First-principles data

formula & case & method & Hirshfeld charge on Sc [e] & Hirshfeld charge on each Cl atom [e] & Hirshfeld partial charge on the diethylamino group [e] \\
\hline
gaseous ScCl2(NEt2) & name: dichloro(diethylamido)scandium & ωB97X-D3(BJ) & 0.54 & -0.30 & 0.06 \\